Calculated properties

- trigonal ordered Mg0.5Zn0.5PdAl (No. 164): DFT-r2SCAN Re(ε) at 633 nm -6.9, imaginary permittivity ε″ at 633 nm 18
- tetragonal Sn2In4Ba (No. 136): DFT-r2SCAN reflectance (λ = 450 nm) 73 %, reflectance (λ = 550 nm) 75 %, reflectance (λ = 633 nm) 74 %, reflectance (λ = 650 nm) 74 %
- hexagonal SnAuZr4C2 (No. 187): DFT-r2SCAN L* 75, a* -4, CIELAB b* 3, CIELAB chroma C* 5
- rhombohedral Pb3CaBr8 (No. 166): r2SCAN+rVV10 closest Ca–Br contact distance 2.92 Å, closest Pb–Br contact distance 3.03 Å